1. ZrO<sub>2</sub>:In (Pca2₁, 6.25% cation-site substitution, 1.56% of O sites vacant for charge balance), (001)-oriented film at 0% epitaxial strain, biaxial, one Zr<sub>30</sub>In<sub>2</sub>O<sub>63</sub> special quasirandom structure, uniform switching in which polar layers become spacers and vice versa: GGA-PBEsol (remark: not checked against measurements) switching barrier 36.6 meV per formula unit, energy of the reversed state relative to the start, with the dopants left in place 10.5 meV per formula unit, spontaneous polarization (half the charge switched along c) 50.3 μC/cm²
2. Hf<sub>0.5</sub>Zr<sub>0.5</sub>O<sub>2</sub>:Zn (Pca2₁, 3.12% cation-site substitution, 1.56% of O sites vacant for charge balance), (001)-oriented film at -2% epitaxial strain, biaxial, one Zr<sub>16</sub>Hf<sub>15</sub>ZnO<sub>63</sub> special quasirandom structure, uniform switching in which polar layers become spacers and vice versa: r2SCAN meta-GGA (remark: not checked against measurements) switching barrier 63.3 meV per formula unit, energy of the reversed state relative to the start, with the dopants left in place 23.7 meV per formula unit, spontaneous polarization (half the charge switched along c) 55.1 μC/cm²